DFT results

monoclinic I$_2$KO$_6$Rb [Pm] by DFT-PBEsol → effective mass of electrons 0.44 m_e
monoclinic InO$_{12}$Y$_7$ [Pm] by r2SCAN+rVV10 → effective mass of electrons 0.88 m_e
Li2SrPbSb2 [P-3m1] by DFT-r2SCAN (remark: doubtful: two programs disagree under PBEsol) → effective mass of electrons 0.19 m_e
tetragonal As$_2$Ga$_4$PSb [P-4m2] by r2SCAN+D3(BJ) → effective mass of electrons 0.06 m_e
monoclinic AgBrF$_4$Na$_4$ [Cm] by DFT-HSE06 → effective mass of electrons 0.52 m_e
monoclinic Ga$_5$P$_4$Sb [Cm] by HLE17 → effective mass of electrons 0.10 m_e
Pb2Ge2SeTe3 [R-3m] by DFT-HSE06 (remark: doubtful) → effective mass of electrons 0.12 m_e
MgCaZn3Se5 [Imm2] by DFT-PBEsol → effective mass of electrons 0.15 m_e